DFT results

Boltzmann equation in r2SCAN+rVV10 gives Pt2TiO6 in P-31m, no. 162 a share of the lattice thermal conductivity that is tunnelling between modes at 300 K by the Boltzmann equation in r2SCAN of 3.82 %, a ratio of the best direction's lattice thermal conductivity to the worst's at 300 K by the Boltzmann equation in r2SCAN of 4.78, a lattice thermal conductivity in its worst direction at 300 K by the Boltzmann equation in r2SCAN of 3.60 W/(m K), a mean width of the phonons, as a share of their frequency, at 300 K by the Boltzmann equation in r2SCAN of 1.93 % and a mean lattice thermal conductivity at 300 K by the Boltzmann equation in r2SCAN of 12.66 W/(m K).